Computed values

According to r²SCAN on HSE06 geometries, Ga on Mg's site next to Li on Mg's site in MgO (Fm-3m) (charge -1, spin 1/2, about C2v symmetry) (remark: this charge is never the stable one) has a net unpaired spin on all gallium atoms combined of 0.39 electrons, a net unpaired spin on all lithium atoms combined of 0.00 electrons, a net unpaired spin on all magnesium atoms combined of 0.10 electrons and a net unpaired spin on all oxygen atoms combined of 0.51 electrons.
According to DD-PBE0 on HSE06 geometries, Ga on Si's site next to interstitial Mn in diamond cubic Si (Fd-3m) (charge 0, spin 2, about Cs symmetry) has a net unpaired spin on all gallium atoms combined of 0.06 electrons, a net unpaired spin on all manganese atoms combined of 3.53 electrons and a net unpaired spin on all silicon atoms combined of 0.41 electrons.
At the DD-PBE0 on HSE06 geometries level, Ga on In's site next to Ga on In's site in bixbyite In2O3 (Ia-3) (charge +1, spin 1/2, on the In site with 6 O at a mean 2.18 Å and the In site with 6 O at a mean 2.19 Å, about C1 symmetry) shows a net unpaired spin on all gallium atoms combined of -0.01 electrons, a net unpaired spin on all indium atoms combined of -0.02 electrons and a net unpaired spin on all oxygen atoms combined of 1.03 electrons.
At the HSE level, Mn on Ga's site next to Si on Ga's site in wurtzite GaN (P63mc) (charge +1, spin 2, about Cs symmetry) shows a net unpaired spin on all gallium atoms combined of 0.09 electrons, a net unpaired spin on all manganese atoms combined of 3.84 electrons, a net unpaired spin on all nitrogen atoms combined of 0.06 electrons and a net unpaired spin on all silicon atoms combined of 0.01 electrons.
According to PBEsol on HSE06 geometries, an In atom occupying a Ga lattice site adjacent to a Ga monovacancy in β-gallium oxide (charge state -2, total spin 1/2, on two Ga sites coordinated by 4 and 6 O atoms at average distances of 1.84 and 2.00 Å respectively, approximate point group Cs) has a net unpaired spin on all gallium atoms combined of -0.02 electrons, a net unpaired spin on all indium atoms combined of 0.00 electrons and a net unpaired spin on all oxygen atoms combined of 1.02 electrons.